Ga8Ni3Y3 [Immm, No. 71] / r2SCAN meta-GGA / formation energy: -0.63 eV per atom
Mg5O10V2 [P2_1/m, No. 11], without spin polarization / r2SCAN+U+rVV10 / formation energy: -2.77 eV per atom
Fe5B6 [Cmmm] / r2SCAN meta-GGA / formation energy: -0.19 eV per atom
YBO3 (yttrium borate) [Cmcm, No. 63] / r2SCAN meta-GGA / formation energy: -3.38 eV per atom
O2Rb6Te [Fm-3m, No. 225] / r2SCAN meta-GGA / formation energy: -1.04 eV per atom
V7O13 [P-1] / HSE06 hybrid DFT / formation energy: -2.62 eV per atom; vs lab value: formation enthalpy = -4811.5 kJ/mol (298 K)
As2Ba2Cd [Cmc2_1, No. 36] / HSE06+D3 / formation energy: -1.13 eV per atom
HgNO3 [P21] / r2SCAN+rVV10 / formation energy: -0.38 eV per atom